First-principles data

Task: estimate the r2SCAN result for a slab cut parallel to the (100) plane of BaZnAl3 (roughly 13 Å in thickness, outermost Zn sites occupied by Cd) (remark: doubtful).
Answer: electronic density of states near the Fermi level (within about 0.2 eV) 0.401 states/eV per atom

Task: estimate the HSE06 result for orthorhombic HfPd6Zn5(010) (Cmmm) (t_film = 18.1 Å).
Answer: electronic density of states near the Fermi level (within about 0.2 eV) 0.352 states/eV per atom

Task: estimate the PBEsol result for monoclinic PtNi3Si4(010) (P2_1/m) (t_film = 8.5 Å).
Answer: electronic density of states near the Fermi level (within about 0.2 eV) 0.322 states/eV per atom

Q: What does r2SCAN give for the (100) surface of ScGeSe (P4/nmm) (5.5 Å film) (remark: doubtful)?
A: The electronic density of states near the Fermi level (within about 0.2 eV) is 0.359 states/eV per atom.

Q: What does HSE06 give for tetragonal Rh4Pt5(100) (I4/mmm) (t_film = 8.2 Å) (remark: doubtful: the k-mesh, or the interpolation on it, may be too coarse)?
A: The electronic density of states near the Fermi level (within about 0.2 eV) is 0.921 states/eV per atom.

Task: estimate the HISS result for tetragonal Sr2MgIn2(100) (P4/mbm) (t_film = 11.9 Å).
Answer: electronic density of states near the Fermi level (within about 0.2 eV) 0.499 states/eV per atom

Q: What does rVV10 give for an ultrathin sheet of monoclinic ordered HfSe0.5Te1.5 (Pm) (number of layers: 1)?
A: The electronic density of states near the Fermi level (within about 0.2 eV) is 0.207 states/eV per atom.

Task: estimate the PBEsol result for a slab cut parallel to the (100) plane of Pt2Ag5 (≈9-Å-thick layer, film plane {310} in the underlying cubic frame) (remark: doubtful).
Answer: electronic density of states near the Fermi level (within about 0.2 eV) 0.316 states/eV per atom

Task: estimate the LDA result for a slab cut parallel to the (0001) plane of IrZn2Ge (ca. 8 Å thick, in the ordered crystal's own setting, outermost Zn sites occupied by Hg).
Answer: electronic density of states near the Fermi level (within about 0.2 eV) 0.465 states/eV per atom

Task: estimate the PBEsol result for a slab cut parallel to the (001) plane of La2Au4Ag3 (ca. 7 Å thick, in the ordered crystal's own setting, outermost Au sites occupied by Zn).
Answer: electronic density of states near the Fermi level (within about 0.2 eV) 0.845 states/eV per atom

Q: What does r2SCAN+D3(BJ) give for an ultrathin sheet of monoclinic Zr2VS4Te2 (Cm) (2-layer)?
A: The electronic density of states near the Fermi level (within about 0.2 eV) is 0.339 states/eV per atom, the spin polarization around the Fermi energy is 64.92 % and the highest spin moment of any atom is 1.520 μ_B.

Task: estimate the mBEEF result for monoclinic PtNi3(010) (C2/m) (t_film = 7.8 Å).
Answer: electronic density of states near the Fermi level (within about 0.2 eV) 0.641 states/eV per atom, spin polarization around the Fermi energy -50.43 % and highest spin moment of any atom 1.066 μ_B